| formula | system | theory | remark | result |
|---|---|---|---|---|
| dangling bond of N3≡Si• type near the GaN(1-100)/Si$_3$N$_4$ interface | 5.0 Å into the amorphous Si3N4 from interface 2, Fermi level at the VBM of GaN, against H2 molecules | HISS | one site in one model; not checked against measurements | formation energy starting from the H-saturated site, charge state q = +1 -2.26 eV; formation energy starting from the H-saturated site, charge state q = 0 1.61 eV; formation energy starting from the H-saturated site, charge state q = -1 5.43 eV |
| O dangling bond with a single Si back-bond near the SiO$_2$/Si(111) interface | in a-SiO$_2$ 4.2 Å from interface 1, Fermi energy at the Si valence-band edge, against the isolated H$_2$ molecule | DFT (r2SCAN) | one site in one model; the defect moves or rebonds away from this site; its rebonding leaves an atom further out short of a bond; not checked against measurements | formation energy starting from the H-saturated site, charge state q = 0 0.30 eV |